Simulation summary

Calculations on a (111) slab of antiperovskite Mn₃SnN (No. 221) with r²SCAN yield a surface energy of 1.1 J/m2.
Calculations on MnFe2Ga3 (P4/mmm) with r²SCAN yield a volume of 13 Å³/atom.
Calculations on monoclinic KNa₂ErI₆ (No. 5) with r2SCAN+rVV10 yield a density of 4.28 g/cm³ and an energy above competing phases of 25 meV/atom.
With G0W0@r2SCAN, we obtain for monoclinic aluminium niobate a calculated excess of the least direct gap over the band gap by G0W0, before the exciton of 0.21 eV.
With r²SCAN, we obtain for monoclinic Ba₈SnW₁₆O₅₁(TeO₃)₇ (No. 8) a volume of 15 Å³/atom.
With optB86b-vdW, we obtain for tetragonal Ta₅Se₂ (No. 139) a calculated band gap of 0.0 eV.
Calculations on a (100) slab of alpha-strontium with vdW-DF3-opt2 yield a work function of 2.6 eV. In the lab, Sr (fcc, Fm-3m) shows a work function of 2.74 eV (photoelectric).
Calculations on orthorhombic GdIrGe (No. 62) with r²SCAN yield an energy of the cheapest swap of two unlike atoms of 1.95 eV.
With r2SCAN+rVV10, we obtain for tetragonal PrZnAsO (No. 129) a formation energy of -2.0 eV/atom.
Calculations on orthorhombic Y₃AgN (No. 63) with r²SCAN yield a shear modulus of 36 GPa and a Young's modulus of 95 GPa.
With DFT-LDA, we obtain for C40 niobium disilicide (No. 180) a net magnetic moment of 0.0 μB/atom.
With r²SCAN, we obtain for hexagonal TbNb₆Sn₆ (No. 191) a bulk modulus of 126 GPa.
Calculations on rhombohedral Y₄GeS₃ (No. 166) with r²SCAN yield a bulk modulus of 84 GPa.
With r2SCAN, against HSE06's band edges, we obtain for the Seᵢ defect in orthorhombic yttrium trifluoride (No. 62) a defect's donor level, below the conduction-band bottom of 5.85 eV, a defect's acceptor level, above the valence-band top of 5.97 eV and a defect's deepest level, from the nearer band edge of 4.41 eV.
Calculations on a (010) slab of orthorhombic La₅N₄ (No. 71) with r²SCAN yield a work function of 2.0 eV.
Calculations on a (023) slab of orthorhombic Hf₃PN (No. 63) with r²SCAN yield a surface energy of 2.1 J/m2.
Calculations on Mg3In2O6 (Pmc21) with HSE yield a calculated least direct gap of 3.68 eV.
With the study of a defect (r2SCAN, against HSE06's band edges), we obtain for the Oᵢ defect in monoclinic ordered In₀.₅GaAl₀.₅O₃ (No. 15) a defect's formation energy in mid-gap, under the growth that favours it of 3.30 eV and an interstitial's formation energy in mid-gap, from its element of 2.20 eV.
With r2SCAN+U, we obtain for monoclinic Sr₇Cu₁₆FeO₂₄ (No. 5) a net magnetic moment of 0.1 μB/atom.
With HSEsol, we obtain for triclinic Cs₄Sc₄NbP₇S₂₈ (No. 1) a volume of 26 Å³/atom.
Calculations on a (0001) slab of trigonal KNi₂S₂ (No. 164) (slab: large) with BEEF-vdW, on RPBE's structures yield an adsorption energy of Cl by BEEF-vdW of -2.15 eV.
Calculations on monoclinic YbV₄O₈ (No. 14) with r²SCAN yield a density of 6.04 g/cm³, an energy above competing phases of -13 meV/atom and a cohesive energy of 6.21 eV/atom.
With r²SCAN, we obtain for monoclinic AgMnF₄ (No. 14) a volume of 13 Å³/atom.
Calculations on monoclinic SiSeS (No. 14) with r2SCAN+D4 yield a net magnetic moment of 0.0 μB/atom.